With HSE06@PBE, we obtain for SnSeS (P3m1, trigonal) a calculated smallest direct gap of 1.737 eV.
Calculations on TiZrGeSi3 (C222) with r²SCAN+rVV10 yield a calculated band gap of 0.00 eV.